According to PBEsol, rock-salt SnSb [Fm-3m] has a crystal density of 7.073 g/cm³, a ⟨dNN⟩ of 3.045 Å, a cell parameter a of 6.090 Å and a mean bond length between the Sn site and its 6 nearest neighbours of 3.045 Å. When it is measured, the density is 6.94 g/cm³ (B1) and a = 6.13 Å (NaCl type).

At the PBEsol level, Sc4AsP3 [Pm-3m] shows a crystal density of 3.900 g/cm³, a ⟨dNN⟩ of 2.645 Å, a cell parameter a of 5.290 Å, an average distance from As to its 6 nearest neighbors of 2.645 Å and an average distance from P to its 6 nearest neighbors of 2.645 Å.